First-principles data

the reaction AlH(CH3)2* → AlH(CH3)* + CH3* on Al/Ni-terminated NiAl(110) precovered with 3.0 Me-amd per nm², 1.64 nm² cell, Me-amd: N,N'-dimethylacetamidinate
functional: optB88-vdW//rev-vdW-DF2
remark: the same calculation in rev-vdW-DF2 missed its lab check on clean surfaces' barriers; the barrier may be too high, as the path starts above the reactants' lowest state; the layer rearranges into a higher form than its reference, and a lower one may exist
activation barrier from the adsorbed reactant: 0.67 eV
reverse activation barrier from the separately adsorbed products: 0.99 eV
energy of the transition state relative to the gas-phase reactant: -0.23 eV

pristine (-111) facet of m-HfO2, O atom (bonded to C and Si, and to Hf of the surface; one of 3 alike) of intact adsorbed Si(OEt)4, adsorbed at a surface density of 0.76 × 10¹⁴ per cm²
functional: HSE06 ΔSCF on r2SCAN+rVV10 geometries
remark: not checked against measurements
core-level O 1s binding-energy shift (relative to O bonded to C and Si in gaseous Si(OEt)4): 0.28 eV